Computed values

ScHfRuCo [F-43m, #216]
functional: WC
density of states within about 0.2 eV of the Fermi level: 0.432 states/eV per atom
mean Fermi velocity: 3.779 10⁵ m/s

KMnSe$_2$ [I-4m2, #119]
functional: DFT (r2SCAN)
density of states within about 0.2 eV of the Fermi level: 0.391 states/eV per atom
mean Fermi velocity: 3.631 10⁵ m/s
spin polarisation near the Fermi level: 100 %
largest spin moment on one atom: 4.060 μB